Relaxed structures from a DFT study of an O vacancy near the interface of amorphous SiO2 on β-Ga2O3(-201)

They can include metastable forms and reference structures, such as a clean host or a free molecule. Learned potentials proposed many of the starting structures, and made any amorphous part.

A periodic cell (Ga120O311Si66), relaxed in HSE06:
497
Lattice="10.9108 10.5813 0 -10.2616 10.5813 0 0 0 27.0751" pbc="T T T"
Ga -6.46 6.818 0.293
Ga -2.256 11.148 0.35
Ga 4.152 6.87 0.363
Ga 8.3 11.155 0.398
Ga -0.326 2.907 0.657
Ga 1.764 4.784 0.697
Ga -0.012 13.489 0.681
Ga 2.087 15.346 0.712
O -0.811 1.12 0.839
O 3.523 5.185 0.849
O 3.837 15.749 0.844
O -4.752 7.171 0.909
O -2.536 9.381 0.888
O -0.497 11.71 0.85
O 8.035 9.378 0.988
O -1.254 17.141 1.03
O 1.426 3.046 1.12
O -1.609 6.546 1.057
O 5.871 7.196 1.065
O 1.742 13.613 1.125
O -8.2 10.915 1.211
O 2.396 10.912 1.225
O 0.551 19.481 1.244
Ga -4.204 8.834 1.334
O 0.178 8.898 1.268
O -7.525 8.005 1.361
O 3.057 8.011 1.412
O -3.341 12.168 1.388
O 7.266 12.22 1.429
O -3.997 14.965 1.445
O -4.291 4.477 1.469
O -5.454 10.098 1.525
O -6.164 12.937 1.482
O 4.439 12.964 1.503
O -1.518 3.873 1.587
O 5.153 10.104 1.572
O -1.225 14.459 1.6
O 0.837 5.999 1.689
Ga 6.43 8.825 1.718
O 1.168 16.575 1.706
Ga -5.744 14.634 2.222
Ga 4.886 14.67 2.233
Ga -1.098 19.088 2.216
Ga -4.002 6.102 2.338
Ga -1.547 8.458 2.273
Ga -10.089 10.698 2.268
Ga 0.474 10.662 2.287
Ga -4.963 11.772 2.346
Ga -2.835 13.73 2.271
Ga 7.764 13.819 2.311
Ga -3.734 16.553 2.307
Ga 1.497 7.554 2.445
Ga -7.053 9.606 2.426
Ga 5.637 11.798 2.362
Ga -7.8 12.676 2.412
Ga 2.793 12.684 2.42
Ga 1.873 18.123 2.417
Ga -0.892 5.473 2.546
Ga 3.534 9.627 2.452
Ga -0.584 16.077 2.532
O -3.385 8.005 2.977
O 0.792 1.542 3.316
O -8.868 9.309 3.321
O 1.691 9.322 3.339
O -1.071 10.057 3.255
O 9.552 10.087 3.254
O 1.087 12.125 3.303
O 2.966 3.672 3.402
O 5.049 5.642 3.401
O -5.511 5.687 3.385
O -0.551 7.29 3.424
O 3.278 14.284 3.389
O -2.331 16.063 3.448
O -0.268 17.894 3.413
O -2.631 5.33 3.459
O -6.782 11.319 3.464
O 3.774 11.348 3.484
O -4.487 13.43 3.455
O 6.099 13.487 3.469
O -3.899 10.67 3.639
O -1.744 12.849 3.647
O -2.05 2.283 3.658
O 0.138 4.384 3.732
O -6.045 8.529 3.679
O 6.647 10.756 3.713
O 0.43 14.979 3.727
O 2.328 6.527 3.793
O 4.49 8.576 3.751
O 2.653 17.119 3.797
Ga -0.363 2.695 4.21
Ga 1.845 4.821 4.248
Ga 6.267 8.992 4.23
Ga -2.233 11.174 4.178
Ga 8.347 11.194 4.171
Ga -0.053 13.277 4.199
Ga 2.147 15.409 4.239
Ga -6.533 6.867 4.283
Ga 4.051 6.886 4.272
Ga -4.391 9.037 4.267
Ga -9.042 9.417 5.225
Ga 1.541 9.422 5.237
Ga -2.812 5.225 5.301
Ga -0.651 7.32 5.292
Ga -6.847 11.51 5.314
Ga 3.738 11.517 5.326
Ga -4.668 13.656 5.266
Ga 5.919 13.664 5.279
Ga -2.505 15.833 5.296
Ga -0.341 17.914 5.29
O -7.367 9.83 5.841
O -2.973 14.144 5.831
O 1.348 18.347 5.837
O -3.301 3.553 5.869
O -1.122 5.648 5.891
O 1.029 7.768 5.853
O 3.197 9.853 5.878
O -5.164 11.981 5.87
O 5.404 12.009 5.907
O -0.806 16.234 5.871
O -4.005 6.413 6.031
O 6.568 6.419 6.04
O -1.859 8.51 6.001
O 8.727 8.516 6.011
O -10.198 10.614 6.018
O 0.374 10.619 6.019
O -2.37 11.296 6.048
O -0.485 2.809 6.077
O 1.683 4.907 6.106
O -6.737 7.025 6.116
O 3.846 7.016 6.115
O -4.567 9.158 6.086
O 6.015 9.173 6.079
O 8.231 11.301 6.054
O -7.997 12.715 6.092
O 2.579 12.727 6.096
O -0.174 13.394 6.067
O -5.819 14.823 6.093
O 4.761 14.84 6.09
O 1.996 15.496 6.099
Ga -1.197 10.041 7.039
Ga 9.391 10.046 7.039
Ga 0.7 1.557 7.087
Ga -2.287 2.456 7.078
Ga 2.896 3.664 7.125
Ga -0.077 4.543 7.111
Ga -5.535 5.789 7.109
Ga 5.044 5.789 7.11
Ga 2.085 6.667 7.088
Ga -3.387 7.922 7.106
Ga 7.184 7.94 7.103
Ga -6.355 8.799 7.124
Ga 4.238 8.804 7.113
Ga -4.168 10.942 7.127
Ga 6.416 10.935 7.117
Ga 1.019 12.143 7.085
Ga -1.965 13.049 7.065
Ga 3.217 14.251 7.122
Ga 0.238 15.132 7.103
Ga 2.399 17.248 7.084
O -1.084 1.223 8.091
O 3.272 5.408 8.127
O 0.534 6.085 8.12
O -5.143 7.55 8.097
O 5.439 7.552 8.099
O -7.914 8.204 8.099
O 2.681 8.202 8.105
O -2.976 9.683 8.081
O 7.612 9.685 8.085
O -5.738 10.359 8.108
O 4.849 10.359 8.119
O -0.772 11.81 8.085
O -3.493 12.47 8.149
O -1.324 14.544 8.147
O 3.588 15.996 8.122
O 0.845 16.674 8.11
O 1.102 3.314 8.162
O -1.637 3.952 8.162
O 7.098 12.458 8.165
O 1.414 13.904 8.158
O -4.488 4.721 8.325
O -2.338 6.817 8.295
O -0.177 8.954 8.252
O -8.56 11.068 8.327
O 2.016 11.076 8.334
O -4.166 15.303 8.322
O -2.021 17.405 8.29
O 0.147 19.538 8.252
O -6.341 13.192 8.386
O 4.239 13.202 8.392
Ga -0.646 7.28 8.827
Ga -0.333 17.868 8.826
Ga -2.809 5.148 8.906
Ga -9.077 9.392 8.859
Ga 1.514 9.392 8.856
Ga -2.491 15.74 8.905
Ga -6.886 11.526 8.975
Ga 3.698 11.529 8.972
Ga -4.664 13.649 8.967
Ga 5.924 13.643 8.965
Ga -1.233 1.334 9.932
Ga 7.426 9.821 9.95
Ga -0.91 11.916 9.927
Ga 0.956 3.421 10.037
Ga 3.131 5.52 9.979
Ga -5.315 7.666 9.959
Ga 5.269 7.67 9.958
Ga -3.157 9.816 9.951
Ga 1.276 14.004 10.034
Ga 3.452 16.101 9.975
O -3.594 8.089 10.403
O 6.99 8.093 10.406
O -1.435 10.247 10.403
O 9.149 10.247 10.407
O -5.768 5.965 10.469
O 4.822 5.968 10.473
O 0.415 1.77 10.583
O 2.632 3.875 10.616
O 0.735 12.354 10.582
O 2.951 14.459 10.616
O -0.76 7.301 10.681
O -6.399 8.912 10.683
O 4.189 8.912 10.692
O 1.317 9.41 10.691
O -0.44 17.886 10.68
O 1.64 19.993 10.692
O -2.916 5.199 10.78
O 2.036 6.762 10.774
O -4.282 10.944 10.817
O 6.304 10.943 10.828
O -7.115 11.721 10.788
O 3.469 11.723 10.788
O -4.631 13.821 10.822
O 5.955 13.82 10.822
O -2.595 15.783 10.779
O 2.357 17.345 10.767
O -0.221 4.572 10.935
O 0.099 15.156 10.931
O -1.943 12.868 11.26
O 8.646 12.867 11.263
Ga -2.608 7.033 11.604
Ga -0.363 9.168 11.603
Ga -2.288 17.619 11.607
Ga -0.042 19.75 11.604
Ga 0.499 6.18 11.689
Ga -7.888 8.365 11.739
Ga 2.699 8.366 11.744
Ga 0.821 16.763 11.685
Ga -4.525 15.503 11.805
Ga 6.059 15.5 11.801
Ga -8.774 11.278 11.906
Ga 1.813 11.278 11.903
Ga -1.812 4.135 11.98
Ga -5.923 10.449 11.95
Ga 4.663 10.449 11.955
Ga -3.842 12.419 11.97
Ga 6.743 12.421 11.975
Ga -6.724 13.376 12.016
Ga 3.86 13.375 12.013
Ga -1.49 14.719 11.979
O -1.94 8.645 12.452
O 8.646 8.645 12.459
O -4.22 6.472 12.622
O 6.366 6.474 12.63
O 0.117 10.748 12.632
O 10.703 10.748 12.635
O -7.648 9.999 12.681
O 2.937 10.001 12.683
O 4.195 4.415 12.832
O 0.689 7.855 12.833
O -5.503 12.165 12.775
O 5.08 12.168 12.778
O 4.518 14.996 12.828
O 1.013 18.437 12.83
O 1.925 2.304 12.928
O -1.625 5.945 12.944
Ga -1.14 11.99 12.911
Ga 9.446 11.989 12.915
O 2.247 12.887 12.926
O -1.302 16.528 12.943
O 1.418 5.155 13.019
O -6.936 7.279 13.005
O 3.65 7.28 13.014
O 1.741 15.739 13.015
O -4.889 9.369 13.174
O 5.695 9.372 13.184
O -3.291 14.267 13.171
O 7.298 14.263 13.171
O -0.9 3.099 13.341
O -2.778 11.321 13.332
O 7.808 11.323 13.339
O -0.577 13.681 13.338
Ga -3.112 9.51 13.521
Ga 7.472 9.512 13.526
Ga 3.093 5.678 13.585
Ga 3.416 16.26 13.582
Ga 0.84 3.537 13.734
Ga -5.203 7.635 13.714
Ga 5.383 7.637 13.724
Ga 1.162 14.12 13.73
Si -2.186 6.572 14.412
Si -1.862 17.154 14.412
O -3.207 7.849 14.514
Si 0.544 7.88 14.463
O 7.38 7.851 14.521
Si 0.868 18.462 14.46
Si -3.609 3.865 14.824
Si -3.285 14.449 14.824
O 0.848 9.378 14.949
O 1.169 19.961 14.945
O -0.823 7.22 15.039
O -0.497 17.799 15.037
O 1.649 6.861 15.064
O 1.975 17.443 15.06
O -2.804 5.253 15.156
O -2.477 15.834 15.156
O 0.749 4.184 15.446
O -5.754 7.25 15.403
O 4.833 7.255 15.415
O 1.07 14.767 15.442
O -2.621 13.131 15.516
O 7.968 13.134 15.524
O -4.771 14.557 15.503
O 5.812 14.552 15.494
O 3.14 5.16 15.645
O -1.009 10.984 15.627
O 9.576 10.985 15.634
O 3.462 15.74 15.642
Si 1.501 5.494 15.946
Si 1.823 16.077 15.942
Si -10.106 10.446 16.095
Si 0.479 10.445 16.097
O 1.146 1.145 16.291
O 1.468 11.725 16.298
Si 4.175 4.105 16.41
Si -2.165 11.858 16.392
Si 8.419 11.859 16.399
O -7.033 13.385 16.437
O 3.548 13.385 16.435
Si 4.498 14.683 16.403
Si -5.727 8.041 16.762
Si 4.857 8.045 16.775
O -6.677 9.378 16.838
O 3.907 9.382 16.849
O -3.406 10.943 16.9
O 7.173 10.947 16.903
O -4.203 8.493 17.144
O 6.38 8.498 17.161
Si -8.149 12.588 17.294
Si 2.434 12.59 17.299
O 0.947 5.928 17.372
O 0.507 9.562 17.437
O 1.264 16.512 17.366
O 0.84 20.143 17.433
O -1.367 12.325 17.704
O 9.213 12.317 17.718
O 4.481 4.593 17.93
O 4.814 15.17 17.92
O -6.327 7.154 17.997
O 4.252 7.158 18.01
Si -3.838 9.802 18.004
Si 6.743 9.812 18.014
O -2.512 4.146 18.194
O -7.244 11.637 18.206
O 3.343 11.645 18.213
O -2.185 14.737 18.187
O 1.286 2.942 18.331
Si -6.777 10.114 18.287
Si 3.805 10.121 18.297
O 1.611 13.528 18.337
O -1.441 6.419 18.709
Si 0.496 16.856 18.749
O -1.124 17.01 18.707
Si -5.712 5.914 18.808
Si 4.866 5.918 18.822
O -4.112 6.135 18.822
Si 0.179 6.271 18.755
O -5.226 10.138 18.826
O 5.355 10.148 18.837
O -3.795 16.718 18.825
Si -2.153 2.735 18.878
Si 0.99 9.213 18.937
Si -1.827 13.322 18.865
Si 1.323 19.791 18.932
O -2.6 9.533 19.023
O 7.985 9.553 19.031
Si -2.689 5.469 19.11
O -8.001 9.446 19.14
O 2.576 9.457 19.146
Si -2.369 16.056 19.107
O 0.753 7.662 19.285
O 1.078 18.243 19.281
O -3.19 12.782 19.561
O 7.396 12.781 19.583
Si 0.618 3.45 19.725
O 0.55 5.062 19.741
Si 0.934 14.036 19.728
O 0.862 15.647 19.735
O -0.043 10.097 19.832
O 0.294 20.677 19.829
O -0.878 2.846 19.859
O -0.56 13.427 19.854
O 4.305 5.896 20.341
Si -1.588 9.798 20.268
Si 9.01 9.809 20.267
O 4.631 16.47 20.324
O -2.685 4.979 20.65
O -2.369 15.562 20.646
O 1.409 3.057 21.053
O -2.167 11.031 21.114
O 8.46 11.049 21.12
Si -3.319 12.142 21.052
Si 7.284 12.137 21.075
O 1.707 13.657 21.068
O -1.479 8.559 21.306
O 5.849 11.443 21.324
O -4.777 11.487 21.274
O -1.157 19.149 21.303
O -7.267 10.299 21.72
O 3.344 10.269 21.729
Si 4.392 5.586 21.949
Si 4.725 16.171 21.93
Si -3.279 4.357 22.026
Si -2.962 14.935 22.02
O 3.873 12.88 22.105
O -2.931 13.319 22.082
O 7.661 13.322 22.1
Si -6.121 11.408 22.166
Si 4.47 11.402 22.169
O -6.727 12.883 22.205
O -4.526 15.301 22.168
O 6.068 15.307 22.163
Si 2.328 3.341 22.343
O 3.027 4.796 22.344
Si 2.674 13.918 22.328
O 3.368 15.375 22.338
O 0.904 8.789 22.524
O 1.218 19.389 22.524
Si -0.741 8.655 22.753
Si -8.415 9.792 22.81
Si 2.181 9.777 22.813
Si -0.426 19.243 22.752
O -6.06 6.876 22.91
O 4.516 6.854 22.952
O -2.311 4.925 23.175
O -1.992 15.501 23.168
O -9.064 11.177 23.296
O 1.529 11.171 23.27
O -1.277 10.001 23.493
O 9.283 9.992 23.508
O -0.906 17.917 23.546
O -1.243 7.344 23.56
O 1.444 3.105 23.709
O -5.686 11.083 23.685
O 4.83 11.148 23.721
O 1.838 13.665 23.718
O -7.515 9.197 24.006
O 3.062 9.198 24.03
Si -2.302 6.232 24.124
Si -1.967 16.811 24.112
O -3.834 6.668 24.228
O 6.77 6.679 24.233
Si 0.917 1.726 24.387
Si -5.354 7.178 24.371
Si 5.258 7.208 24.385
Si 1.28 12.291 24.382
O 5.545 8.8 24.572
Si -6.18 9.895 24.64
Si 4.404 9.907 24.646
O -0.656 1.58 24.747
O -5.068 8.757 24.666
O -0.3 12.183 24.726
Si -1.236 10.833 24.875
Si 9.321 10.809 24.901
O -1.866 5.816 25.605
O -6.278 6.648 25.568
O 4.387 6.73 25.642
O -2.558 11.315 25.633
O -1.513 16.393 25.586
O 8.008 11.285 25.676
O -8.585 12.026 25.805
O 2.025 11.978 25.798
O -0.644 9.72 25.916
O 9.911 9.675 25.923
O 4.096 10.439 26.142
O -6.505 10.489 26.111
O 0.227 7.239 26.306
O -8.778 9.398 26.295
O 1.813 9.359 26.342
O 0.602 17.804 26.294
O 0.123 4.645 26.718
Si 0.375 8.784 26.699
Si 2.598 10.73 26.677
Si -8 10.768 26.656
O 0.448 15.216 26.733
Si 0.722 19.357 26.668
Si -0.797 6.048 26.771
Si -0.448 16.629 26.75

A periodic cell (Ga120O311Si66, charge -1, net moment 1 μB), relaxed in HSE06:
497
Lattice="10.9108 10.5813 0 -10.2616 10.5813 0 0 0 27.0751" pbc="T T T"
Ga -6.503 6.852 0.328
Ga 4.191 6.856 0.376
Ga -2.235 11.14 0.364
Ga 6.317 9.024 0.508
Ga 8.365 11.145 0.491
Ga -0.305 2.9 0.702
Ga 1.784 4.79 0.698
Ga 0.019 13.463 0.682
Ga 2.064 15.364 0.739
O 3.546 5.18 0.83
O -0.464 11.677 0.832
O -0.775 1.121 0.894
O -4.778 7.192 0.917
O -2.523 9.369 0.886
O 3.816 15.765 0.854
O -1.406 16.909 0.984
O 1.452 3.052 1.115
O -1.58 6.56 1.055
O 5.884 7.261 1.085
O 1.772 13.611 1.127
O 8.038 9.422 1.176
O -8.147 10.905 1.21
O 2.407 10.914 1.214
Ga -4.198 8.844 1.333
O 0.195 8.888 1.263
O 0.599 19.512 1.32
O -7.572 8.012 1.395
O 3.097 8.021 1.405
O -3.323 12.146 1.403
O 7.312 12.278 1.449
O -3.962 14.94 1.407
O -4.3 4.522 1.476
O -5.447 10.1 1.539
O -6.141 12.945 1.485
O 4.466 12.978 1.518
O -1.499 3.903 1.586
O 5.206 10.127 1.551
O 0.873 6.011 1.703
O -1.174 14.369 1.668
O 1.116 16.584 1.717
Ga -5.704 14.641 2.223
Ga 4.88 14.689 2.247
Ga -3.642 16.562 2.184
Ga -3.142 3.306 2.325
Ga -1.528 8.449 2.265
Ga -10.147 10.625 2.334
Ga 0.518 10.649 2.28
Ga 5.686 11.798 2.329
Ga -2.815 13.714 2.278
Ga -4.031 6.136 2.363
Ga 1.555 7.561 2.439
Ga -7.076 9.611 2.412
Ga 3.653 9.596 2.448
Ga -4.957 11.769 2.352
Ga -7.788 12.664 2.399
Ga 2.816 12.678 2.419
Ga 1.706 18.207 2.406
Ga -0.606 16.098 2.515
Ga -0.874 5.489 2.554
Ga 8.537 8.661 2.876
O -3.389 8.006 2.98
O 0.787 1.544 3.301
O 5.123 5.647 3.335
O 1.736 9.31 3.332
O -1.044 10.044 3.25
O 1.097 12.126 3.3
O 2.987 3.676 3.395
O -5.548 5.722 3.394
O -0.552 7.283 3.43
O -8.88 9.354 3.378
O 9.515 10.195 3.428
O 3.27 14.296 3.397
O -2.33 16.052 3.439
O -0.334 17.966 3.433
O -2.636 5.338 3.46
O -6.768 11.332 3.47
O 3.786 11.329 3.473
O -4.467 13.432 3.454
O 6.109 13.542 3.483
O -2.049 2.401 3.703
O 0.169 4.409 3.739
O 4.65 8.547 3.716
O -6.066 8.557 3.689
O -3.887 10.666 3.652
O 6.626 10.841 3.745
O -1.751 12.831 3.685
O 0.411 15.004 3.748
O 2.402 6.544 3.788
O 2.579 17.165 3.78
Ga -0.324 2.713 4.214
Ga 1.885 4.843 4.235
Ga 4.147 6.877 4.246
Ga 6.386 9.031 4.169
Ga -2.212 11.148 4.18
Ga 8.296 11.348 4.236
Ga -0.052 13.288 4.175
Ga 2.13 15.438 4.222
Ga -6.606 6.904 4.255
Ga -4.405 9.039 4.264
Ga 1.563 9.416 5.22
Ga -2.803 5.22 5.302
Ga -0.641 7.319 5.292
Ga -9.037 9.435 5.259
Ga -6.835 11.521 5.312
Ga 3.763 11.514 5.309
Ga -4.646 13.656 5.261
Ga 5.919 13.683 5.286
Ga -2.496 15.838 5.277
Ga -0.311 17.901 5.305
O 1.043 7.764 5.842
O -2.961 14.153 5.843
O -3.307 3.567 5.909
O -1.115 5.65 5.899
O 3.224 9.845 5.853
O -7.358 9.851 5.871
O -5.151 11.989 5.878
O 5.406 12.036 5.933
O -0.807 16.234 5.894
O 1.361 18.363 5.877
O -3.988 6.415 6.04
O 6.588 6.424 6.039
O -1.843 8.509 6.009
O 0.394 10.606 6.015
O -0.467 2.822 6.088
O 1.705 4.917 6.099
O -6.74 7.037 6.108
O 3.881 7.018 6.093
O -4.559 9.16 6.089
O 6.05 9.197 6.071
O -10.181 10.628 6.07
O -2.358 11.286 6.055
O 8.227 11.339 6.107
O -7.982 12.723 6.101
O 2.599 12.719 6.094
O -0.16 13.39 6.061
O -5.797 14.829 6.084
O 4.762 14.853 6.101
O 2.002 15.504 6.097
O -1.478 19.092 6.079
Ga -1.179 10.04 7.038
Ga 0.716 1.574 7.103
Ga -2.287 2.473 7.114
Ga 2.918 3.673 7.114
Ga -0.061 4.548 7.106
Ga -5.53 5.802 7.096
Ga 5.068 5.796 7.1
Ga 2.11 6.672 7.066
Ga -3.375 7.926 7.103
Ga 7.204 7.955 7.089
Ga -6.345 8.807 7.126
Ga 4.276 8.807 7.08
Ga 9.408 10.058 7.065
Ga -4.15 10.943 7.124
Ga 6.425 10.94 7.122
Ga 1.035 12.139 7.064
Ga -1.945 13.049 7.054
Ga 3.22 14.255 7.111
Ga 0.25 15.131 7.098
Ga 2.411 17.255 7.094
O -1.074 1.243 8.116
O 3.291 5.415 8.117
O 0.554 6.09 8.115
O -5.137 7.555 8.098
O 5.459 7.559 8.092
O -7.895 8.211 8.12
O 2.707 8.205 8.086
O -2.964 9.68 8.085
O 7.625 9.7 8.103
O -5.716 10.363 8.122
O 4.859 10.362 8.122
O -0.755 11.805 8.078
O 3.593 16.007 8.125
O 0.854 16.675 8.122
O 1.117 3.325 8.168
O -1.623 3.967 8.179
O -3.472 12.47 8.153
O 7.101 12.468 8.204
O 1.426 13.906 8.153
O -1.307 14.536 8.158
O -4.492 4.738 8.339
O -2.329 6.827 8.305
O -0.162 8.955 8.256
O 2.024 11.078 8.331
O -4.154 15.309 8.325
O -2.019 17.416 8.308
O 0.159 19.559 8.298
O -8.546 11.084 8.352
O -6.327 13.203 8.389
O 4.235 13.217 8.401
Ga -0.631 7.279 8.821
Ga 1.537 9.387 8.842
Ga -0.325 17.876 8.823
Ga -2.808 5.158 8.905
Ga -9.057 9.403 8.873
Ga -2.475 15.741 8.896
Ga -6.866 11.535 8.977
Ga 3.706 11.535 8.962
Ga -4.645 13.651 8.959
Ga 5.92 13.657 8.971
Ga -1.23 1.344 9.947
Ga 5.278 7.681 9.944
Ga -3.153 9.821 9.948
Ga -0.902 11.919 9.913
Ga 0.963 3.426 10.036
Ga 3.141 5.525 9.965
Ga -5.314 7.675 9.955
Ga 7.429 9.834 9.956
Ga 1.282 14.009 10.023
Ga 3.453 16.111 9.972
O -3.595 8.097 10.413
O 6.991 8.109 10.424
O -1.432 10.254 10.407
O 9.146 10.264 10.44
O -5.771 5.98 10.481
O 4.827 5.981 10.47
O 0.417 1.782 10.602
O 2.637 3.886 10.619
O 0.738 12.362 10.582
O 2.95 14.472 10.622
O -0.753 7.303 10.678
O -6.392 8.921 10.692
O 4.197 8.917 10.691
O 1.328 9.409 10.682
O -0.436 17.891 10.685
O 1.651 20.008 10.711
O -2.915 5.203 10.783
O 2.047 6.764 10.771
O -4.274 10.947 10.825
O 6.307 10.95 10.845
O -7.104 11.731 10.794
O 3.475 11.73 10.784
O -4.627 13.824 10.818
O 5.943 13.829 10.834
O -2.591 15.785 10.778
O 2.363 17.356 10.774
O -0.214 4.576 10.94
O 0.107 15.159 10.93
O -1.936 12.872 11.251
O 8.644 12.879 11.273
Ga -2.602 7.035 11.6
Ga -0.354 9.169 11.592
Ga -2.278 17.622 11.602
Ga -0.036 19.756 11.612
Ga 0.51 6.184 11.682
Ga -7.881 8.376 11.745
Ga 2.709 8.37 11.736
Ga 0.825 16.768 11.68
Ga -4.517 15.51 11.79
Ga 6.057 15.509 11.803
Ga -8.768 11.282 11.911
Ga 1.821 11.282 11.892
Ga -1.806 4.141 11.979
Ga -5.915 10.456 11.954
Ga 4.669 10.455 11.953
Ga -3.836 12.429 11.971
Ga 6.741 12.432 11.988
Ga -6.714 13.378 12.008
Ga 3.866 13.381 12.006
Ga -1.482 14.721 11.97
O -1.928 8.643 12.453
O 8.658 8.641 12.475
O -4.214 6.473 12.63
O 6.374 6.472 12.634
O 0.127 10.747 12.626
O -7.638 10.009 12.691
O 2.942 10.005 12.679
O 10.71 10.755 12.651
O 4.206 4.417 12.825
O 0.692 7.853 12.83
O -5.494 12.172 12.781
O 5.078 12.173 12.786
O 4.519 15.002 12.837
O 1.015 18.437 12.835
O 1.936 2.311 12.932
O -1.627 5.944 12.946
Ga -1.131 11.99 12.887
Ga 9.447 11.993 12.915
O 2.252 12.89 12.923
O -1.302 16.524 12.943
O 1.421 5.162 13.022
O -6.935 7.288 13.013
O 3.652 7.285 13.015
O 1.739 15.746 13.018
O -4.884 9.375 13.182
O 5.696 9.376 13.191
O -3.292 14.258 13.167
O 7.291 14.26 13.18
O -0.899 3.103 13.345
O -2.767 11.323 13.328
O 7.81 11.326 13.348
O -0.575 13.681 13.332
Ga -3.104 9.513 13.513
Ga 7.475 9.514 13.524
Ga 3.102 5.676 13.57
Ga 3.416 16.267 13.577
Ga 0.842 3.54 13.728
Ga -5.198 7.639 13.715
Ga 5.387 7.638 13.721
Ga 1.164 14.121 13.721
Si -2.191 6.571 14.41
Si -1.869 17.149 14.408
O 7.378 7.85 14.526
O -3.205 7.854 14.517
Si 0.541 7.878 14.459
Si 0.86 18.455 14.463
Si -3.618 3.866 14.828
Si -3.293 14.441 14.817
O 0.841 9.379 14.943
O -0.825 7.215 15.037
O -0.502 17.787 15.04
O 1.156 19.955 14.951
O 1.646 6.868 15.072
O 1.973 17.443 15.065
O -2.813 5.255 15.159
O -2.489 15.829 15.152
O 0.742 4.185 15.441
O -5.756 7.24 15.4
O 4.831 7.256 15.413
O 1.067 14.763 15.437
O -2.63 13.124 15.514
O 7.959 13.134 15.532
O -4.78 14.544 15.499
O 5.805 14.547 15.504
O 3.135 5.155 15.632
O -1.024 10.97 15.627
O 9.558 10.978 15.638
O 3.457 15.737 15.651
Si 1.497 5.494 15.939
Si 1.818 16.073 15.94
Si -10.123 10.442 16.095
Si 0.467 10.438 16.093
O 1.127 1.142 16.29
O 1.451 11.721 16.3
Si 4.162 4.096 16.399
Si -2.182 11.846 16.384
Si 8.403 11.855 16.402
O -7.051 13.379 16.436
O 3.536 13.38 16.444
Si 4.488 14.678 16.409
Si -5.739 8.031 16.759
Si 4.846 8.045 16.772
O -6.692 9.366 16.835
O 3.899 9.385 16.844
O -3.427 10.934 16.889
O 7.156 10.946 16.909
O -4.217 8.484 17.144
O 6.366 8.497 17.172
Si -8.166 12.581 17.293
Si 2.415 12.588 17.301
O 0.946 5.915 17.372
O 0.495 9.55 17.43
O 1.254 16.508 17.363
O 0.82 20.144 17.437
O -1.391 12.307 17.704
O 9.195 12.308 17.724
O 4.461 4.587 17.92
O 4.806 15.162 17.928
O -6.341 7.144 17.995
O 4.228 7.156 18
Si -3.855 9.796 17.998
Si 6.727 9.813 18.022
O -2.541 4.136 18.195
O -7.261 11.626 18.201
O 3.317 11.639 18.219
O -2.22 14.719 18.157
O 1.27 2.929 18.338
Si -6.795 10.103 18.284
Si 3.788 10.117 18.295
O 1.587 13.525 18.336
Si 0.17 6.256 18.75
O -1.45 6.401 18.7
Si 0.471 16.851 18.736
O -1.149 16.996 18.676
Si -5.724 5.909 18.812
Si 4.842 5.913 18.807
O -4.124 6.135 18.827
O -5.243 10.131 18.821
O 5.336 10.149 18.84
O -3.82 16.716 18.797
Si -2.176 2.726 18.881
Si 0.976 9.199 18.93
Si -1.861 13.312 18.853
Si 1.302 19.787 18.934
O -2.615 9.528 19.013
O 7.966 9.559 19.045
Si -2.703 5.461 19.11
O -8.019 9.434 19.135
O 2.562 9.442 19.137
Si -2.398 16.043 19.072
O 0.738 7.65 19.28
O 1.043 18.24 19.276
O -3.222 12.771 19.552
O 7.375 12.771 19.589
Si 0.598 3.438 19.73
O 0.539 5.051 19.741
Si 0.9 14.035 19.722
O 0.83 15.646 19.727
O -0.057 10.083 19.825
O -0.594 13.429 19.84
O 0.278 20.676 19.833
O -0.901 2.844 19.859
O 4.282 5.886 20.326
Si -1.603 9.79 20.259
Si 8.995 9.813 20.28
O 4.618 16.472 20.325
O -2.405 15.542 20.606
O -2.696 4.973 20.65
Si -3.337 12.129 21.046
O 1.373 3.042 21.065
O -2.174 11.03 21.098
O 8.455 11.057 21.134
Si 7.268 12.132 21.085
O 1.659 13.66 21.069
O -1.509 8.553 21.3
O 5.837 11.426 21.331
O -4.786 11.461 21.286
O -1.179 19.165 21.326
O -7.28 10.287 21.714
O 3.318 10.258 21.706
Si 4.368 5.564 21.933
Si 4.709 16.16 21.931
Si -3.293 4.353 22.028
O 3.847 12.878 22.035
Si -2.987 14.923 21.988
Si 4.437 11.4 22.143
O -2.945 13.309 22.068
O 7.644 13.318 22.105
O -4.552 15.274 22.14
Si -6.141 11.398 22.167
O -6.739 12.877 22.171
O 6.053 15.295 22.153
Si 2.308 3.322 22.346
O 3.001 4.782 22.33
Si 2.652 13.91 22.31
O 3.349 15.365 22.324
O 0.869 8.784 22.508
O 1.201 19.391 22.515
Si -0.776 8.652 22.751
Si -8.427 9.783 22.81
Si 2.147 9.772 22.79
Si -0.437 19.253 22.774
O 4.504 6.826 22.937
O -6.073 6.852 22.922
O -2.01 15.51 23.111
O -2.325 4.921 23.175
O 1.505 11.171 23.239
O -9.068 11.171 23.292
O -1.304 10.003 23.486
O -0.905 17.91 23.537
O -1.284 7.345 23.56
O 9.282 9.986 23.565
O 1.446 3.084 23.722
O -5.734 11.095 23.698
O 4.756 11.178 23.709
O 1.841 13.651 23.709
O -7.526 9.171 23.993
O 3.022 9.19 24.008
Si -2.32 6.219 24.14
Si -1.966 16.798 24.083
O 6.775 6.689 24.223
O -3.86 6.62 24.269
Si 0.932 1.7 24.413
Si -5.369 7.17 24.383
Si 5.26 7.21 24.353
O 5.522 8.816 24.441
Si 1.276 12.279 24.373
O -5.052 8.756 24.591
Si -6.191 9.868 24.628
Si 4.368 9.902 24.604
O -0.302 12.17 24.722
O -0.633 1.548 24.803
Si -1.24 10.823 24.878
Si 9.319 10.792 24.974
O -1.49 16.316 25.518
O -1.852 5.802 25.608
O -6.304 6.703 25.593
O 4.411 6.77 25.637
O -2.554 11.303 25.646
O 8.021 11.301 25.757
O -8.53 11.996 25.801
O 2.035 11.958 25.776
O -0.636 9.697 25.894
O 9.858 9.651 26.005
O -6.506 10.397 26.119
O 4.093 10.409 26.116
O 0.24 7.231 26.293
O 1.819 9.348 26.337
O -8.834 9.386 26.282
O 0.522 17.794 26.379
O 0.146 4.65 26.727
Si 0.383 8.774 26.695
Si -8 10.714 26.664
Si 2.6 10.719 26.675
O 0.449 15.176 26.731
Si -0.78 6.043 26.771
Si -0.502 16.563 26.753
Si 0.68 19.347 26.77
